Simulation summary

We ran PBEsol + transition-state theory with r²SCAN vibrations on PdSi (palladium silicide) (Pnma, orthorhombic) (off-stoichiometric, +0.2 at.% Pd) (remark: the same calculation in r2SCAN missed its lab check on diffusion in compounds; a lower path may exist) and found that its diffusion activation energy Q of Pd in the c direction at 300 °C (net atomic transport, not tracer) is 1.50 eV, its log₁₀(D_c / cm² s⁻¹) for net Pd transport at 100 °C (non-tracer) is -25.5, its log₁₀(D_c / cm² s⁻¹) for net Pd transport at 300 °C (non-tracer) is -18.4 and its log₁₀(D_c / cm² s⁻¹) for net Pd transport at 400 °C (non-tracer) is -16.4. We ran RPBE + transition-state theory with r²SCAN vibrations on Pd2Si (palladium silicide) (P-62m, hexagonal) (no deviation from stoichiometry) (remark: the same calculation in r2SCAN missed its lab check on diffusion in compounds; the crystal distorts easily, so it may depend on the cell; a lower path may exist) and found that its diffusion activation energy Q of Pd in the c direction at 300 °C (net atomic transport, not tracer) is 1.53 eV.